DFT results

transition-state theory on rev-vdW-DF2//r2SCAN+rVV10 run on α-cristobalite SiO2(101) with 4.9 single silanols per nm², reaction O-GeF3* + H2O → O-GeF2(OH)* + HF (co-reactant's ligand exchange; following O-H* + GeF4 → O-GeF3* + HF; the grafted Ge is bonded to one O of the surface), 1.63 nm² cell (remark: r2SCAN+rVV10 missed its lab check on barriers; a higher saddle may lie on the way; the products lie above the transition state) finished: lg(r/s⁻¹) per vacant site for reaction from the gas phase at 200 °C and 1 Torr = 4.6, lg(r/s⁻¹) per vacant site for reaction from the gas phase at 300 °C and 1 Torr = 3.8, lg(r/s⁻¹) per vacant site for reaction from the gas phase at 400 °C and 1 Torr = 3.2, log10(kf/s⁻¹) at 100 °C starting from the adsorbed pre-reaction complex = 8.7, log10(kf/s⁻¹) at 200 °C starting from the adsorbed pre-reaction complex = 9.3, log10(kf/s⁻¹) at 300 °C starting from the adsorbed pre-reaction complex = 9.8